rhombohedral In3Al2P4Sb (R3m, No. 160), (0001) plane strained biaxially by +4.5% / GFN1-xTB (tight binding) / volume 26.0 Å^3/atom